DFT results

1. two-atom system of uncharged Ge and Os in free space, lowest electronic state found, positive when Os carries the partial positive charge: scalar-relativistic r2SCAN dipole moment μ at an interatomic distance of 0.35 Å 0.53 D, dipole moment μ at an interatomic distance of 0.4 Å 1.53 D, dipole moment μ at an interatomic distance of 0.45 Å -1.09 D, dipole moment μ at an interatomic distance of 0.5 Å -2.00 D, dipole moment μ at an interatomic distance of 0.6 Å -1.61 D, dipole moment μ at an interatomic distance of 0.7 Å -1.34 D
2. two-atom system of uncharged O and Pt in free space, lowest electronic state found, positive when Pt carries the partial positive charge: scalar-relativistic r2SCAN dipole moment μ at an interatomic distance of 1.1 Å -1.74 D, dipole moment μ at an interatomic distance of 1.2 Å -0.82 D, dipole moment μ at an interatomic distance of 1.3 Å 0.04 D, dipole moment μ at an interatomic distance of 1.4 Å 0.78 D, dipole moment μ at an interatomic distance of 1.5 Å 1.39 D
3. two-atom system of uncharged As and In in free space, lowest electronic state found, positive when In carries the partial positive charge: scalar-relativistic r2SCAN dipole moment μ at an interatomic distance of 0.7 Å 1.21 D, dipole moment μ at an interatomic distance of 0.8 Å -1.08 D, dipole moment μ at an interatomic distance of 0.9 Å -0.79 D, dipole moment μ at an interatomic distance of 1 Å -0.18 D, dipole moment μ at an interatomic distance of 1.1 Å 0.30 D, dipole moment μ at an interatomic distance of 1.2 Å 0.70 D
4. gaseous Zn(OSiH3), name: (siloxo)zinc: ωB97M-V without VV10//ωB97X-D3(BJ) dipole moment μ 2.66 D
5. gaseous YCl3(NH2Me): PBE0-D3(BJ) μ 5.12 D, orbital energy of the HOMO -8.56 eV, calculated HOMO-LUMO separation 7.43 eV, zero-point energy (ZPE) 184.7 kJ mol⁻¹, standard-state entropy at 298 K 435 J/(mol K), calculated harmonic wavenumber of the strongest IR absorption band 363 cm^-1
6. two-atom system of uncharged C and Ar in free space, lowest electronic state found, positive when Ar carries the partial positive charge: scalar-relativistic r2SCAN dipole moment μ at an interatomic distance of 2.4 Å 1.17 D
7. gaseous Pd(CO)3: PBE0-D3(BJ) μ 0.00 D, orbital energy of the HOMO -7.57 eV, calculated HOMO-LUMO separation 5.09 eV, zero-point energy (ZPE) 57.5 kJ mol⁻¹, standard-state entropy at 298 K 378 J/(mol K), calculated harmonic wavenumber of the strongest IR absorption band 2146 cm^-1
8. gaseous SiCl3OCH(CH2N(CH3)2)(CH3): PBE0-D3(BJ) molecular dipole moment 3.77 D, E(HOMO) -6.72 eV, calculated HOMO/LUMO gap, ΔE(H-L) 6.34 eV, zero-point energy (ZPE) 470.0 kJ mol⁻¹, Sm° (T = 298 K) 498 J/(mol K)
9. gaseous Ir(cod)I, cod: 1,5-cyclooctadiene: ωB97X-D3(BJ) μ 5.00 D
10. gaseous Cu3(C5HF6N2)3 (C5HF6N2 has SMILES FC(F)(F)c1cc(C(F)(F)F)[n-]n1), from the crystal with space group P-1, 2 formula units per primitive cell: rev-vdW-DF2 μ 0.05 D, smallest harmonic vibrational wavenumber ν̃_min 8 cm^-1, average copper–nitrogen bond length 1.848 angstrom
11. gaseous Rh(acac)3, acac: acetylacetonate: ωB97X-D3(BJ) μ 0.01 D
12. gaseous Ta(CH3)Cl4: ωB97X-D3(BJ) μ 1.41 D
13. gaseous BrO2, name: bromine dioxide: ωB97M-V without VV10//ωB97X-D3(BJ) dipole moment μ 2.90 D
14. an isolated pair of neutral Si and Rh atoms, lowest electronic state found, positive if the Rh end is positive: scalar-relativistic r2SCAN dipole moment μ at an interatomic distance of 0.2 Å -0.22 D, dipole moment μ at an interatomic distance of 0.25 Å -1.32 D, dipole moment μ at an interatomic distance of 0.3 Å -2.24 D, dipole moment μ at an interatomic distance of 0.35 Å -2.22 D, dipole moment μ at an interatomic distance of 0.4 Å -0.25 D, dipole moment μ at an interatomic distance of 0.45 Å -0.20 D
15. two-atom system of uncharged Ne and Pb in free space, lowest electronic state found, positive when Pb carries the partial positive charge: scalar-relativistic r2SCAN dipole moment μ at an interatomic distance of 2 Å -1.63 D, dipole moment μ at an interatomic distance of 2.2 Å -1.16 D, dipole moment μ at an interatomic distance of 2.4 Å -0.80 D, dipole moment μ at an interatomic distance of 2.6 Å -0.54 D, dipole moment μ at an interatomic distance of 2.8 Å -0.36 D
16. gaseous FeOF2, name: difluorooxoiron: ωB97M-V without VV10//ωB97X-D3(BJ) dipole moment μ 0.98 D
17. gaseous Pt(O2CH)2, name: bis(formato)platinum: ωB97M-V without VV10//ωB97X-D3(BJ) dipole moment μ 0.00 D
18. gaseous As(OMe), name: methoxoarsenic: ωB97M-V without VV10//ωB97X-D3(BJ) dipole moment μ 1.23 D
19. an isolated pair of neutral B and Ga atoms, lowest electronic state found, positive if the Ga end is positive: scalar-relativistic r2SCAN dipole moment μ at an interatomic distance of 0.1 Å -0.69 D, dipole moment μ at an interatomic distance of 0.125 Å -0.33 D, dipole moment μ at an interatomic distance of 0.15 Å -0.13 D, dipole moment μ at an interatomic distance of 0.2 Å -0.17 D, dipole moment μ at an interatomic distance of 0.25 Å -0.42 D, dipole moment μ at an interatomic distance of 0.3 Å -0.71 D
20. gaseous ZrH(NHMe)3, name: hydridotris(methylamido)zirconium: ωB97M-V without VV10//ωB97X-D3(BJ) dipole moment μ 2.46 D
21. two-atom system of uncharged Te and Ba in free space, lowest electronic state found, positive when Ba carries the partial positive charge: scalar-relativistic r2SCAN dipole moment μ at an interatomic distance of 2.4 Å 7.91 D, dipole moment μ at an interatomic distance of 2.6 Å 9.59 D
22. gaseous BMe2(CH2Ph): PBE0-D3(BJ) μ 0.62 D, orbital energy of the HOMO -6.72 eV, calculated HOMO-LUMO separation 6.27 eV, zero-point energy (ZPE) 512.3 kJ mol⁻¹, standard-state entropy at 298 K 427 J/(mol K), calculated harmonic wavenumber of the strongest IR absorption band 1330 cm^-1
23. gaseous Ti(NMe2)4(NCMe), NCMe: acetonitrile: PBE0-D3(BJ) μ 3.29 D, orbital energy of the HOMO -5.85 eV, calculated HOMO-LUMO separation 5.35 eV, zero-point energy (ZPE) 979.3 kJ mol⁻¹, standard-state entropy at 298 K 708 J/(mol K), calculated harmonic wavenumber of the strongest IR absorption band 990 cm^-1
24. gaseous ReO3Me: PBE0-D3(BJ) μ 3.14 D, orbital energy of the HOMO -9.68 eV, calculated HOMO-LUMO separation 6.84 eV, zero-point energy (ZPE) 121.0 kJ mol⁻¹, standard-state entropy at 298 K 327 J/(mol K), calculated harmonic wavenumber of the strongest IR absorption band 1030 cm^-1